Calculated properties

PBEsol gives Y2Sc3N5 (R-3m) a volume of 12.4 Å³ per atom. LDA predicts that InLiO (P4/mmm) (+1.5% biaxial strain in the (001) plane) has a computed bandgap energy of 0.00 eV.